{"compound": "Sn2PbGe3Se6", "system": "sheet", "method": "rSCAN", "remark": "doubtful: it includes the strain energy of another functional's geometry", "E_mix (reference: SnGeSe2 and PbGeSe2 sheets of the same type) [meV per atom]": -0.769}